Task: estimate the r²SCAN+D4 result for the (101̄1) surface plane of PtB in R3̄m.
Answer: electron work function 5.13 eV

Q: What does DFT-HSE06 give for Na₄Hf₅O₁₂ in P3̄m1?
A: The theoretical min. direct gap is 3.94 eV and the theoretical band gap in the presence of spin-orbit coupling is 3.94 eV.

Task: estimate the Boltzmann equation in the hybrid HSE06 result for calcio-olivine (Ca₂SiO₄) (temperature: 300).
Answer: direction-averaged lattice thermal conductivity κ_lat at 300 K from the HSE06 phonon BTE 6.90 W/m-K, min. principal κL (300 K, BTE, HSE06) 4.99 W/m-K, ratio of κL along the most conductive direction to that along the least conductive at 300 K (Boltzmann transport, HSE06) 1.66, mean frequency-normalised phonon linewidth at 300 K from HSE06 Boltzmann transport 1.48 % and κC/(κP + κC) at 300 K (phonon BTE, HSE06) 6.00 %

Task: estimate the r²SCAN+U result for PtVO₃ in P1̄.
Answer: site magnetic moment (max.) 0.84 μB, saturation magnetic polarisation Js 0.00 T and energy of the lowest non-ferromagnetic order relative to the ferromagnetic state -2 meV per magnetic atom

Q: What does DFT-r2SCAN give for Mg₂ZnS₃ in Cmc2₁ (temperature: 300)?
A: The c-axis lattice thermal conductivity at 300 K from the Boltzmann transport equation with r2SCAN is 15.88 W/m-K.

Task: estimate the DFT-PBEsol result for LaSc₄Pd₅ in P4/mmm.
Answer: line resistivity at 8 nm linewidth and 300 K (square cross-section) 19.0 micro-ohm cm

Task: estimate the r²SCAN+U result for CaLaMnNbO6 in P21.
Answer: mean atomic volume 12.8 Å^3/atom

Q: What does r²SCAN with independent particles and HSE06's gap, where absorption reaches 1 per μm give for Na₅AsSe₄Br₂ in Amm2 (remark: 0.58 eV above the gap)?
A: The photon energy at α = 1 × 10⁴ cm⁻¹ is 2.76 eV.

Q: What does DFT-r2SCAN give for the (1 0 0) surface plane of HfMn₃Pd₁₂ in P4/mmm?
A: The surface formation energy is 1.76 J/m2.

Q: What does DFT-r2SCAN give for BaPd3Sn2 in P6mm?
A: The mean atomic volume is 22.6 Å^3/atom.

Task: estimate the DFT-HSE06 result for double perovskite La₂MnTiO₆ (temperature: 300).
Answer: HSE06-BTE ratio of four-phonon to total scattering for heat-conducting modes at T = 300 K 6.0 % and Λ50 at 300 K (phonon BTE, HSE06) 40.8 nm

Q: What does DFT-r2SCAN give for SrCu₂Ga in Fm3̄m?
A: The RMS Fermi velocity vF,rms is 6.38 10⁵ m/s, the plasma frequency ωp along a is 5.84 eV, the Drude plasma frequency for E ∥ b is 5.84 eV and the plasma frequency along the c axis is 5.84 eV.

Q: What does DFT-r2SCAN give for Dy₃Sc₂S₇ in C2/m?
A: The K0 is 88 GPa.

Task: estimate the DFT-r2SCAN result for the (0 0 1) surface plane of Pd₄InGe in Pmc2₁.
Answer: surface formation energy 1.30 J/m2

Q: What does HSE06+D3 give for InGaAsP in R3m?
A: The theoretical min. direct gap is 0.84 eV, the theoretical density is 5.16 g cm⁻³ and the formation energy with respect to competing phases is 87 meV/atom.

Q: What does optB86b-vdW give for Sr₂H₂Te in P3̄m1?
A: The theoretical density is 4.07 g cm⁻³ and the formation energy with respect to competing phases is 86 meV/atom.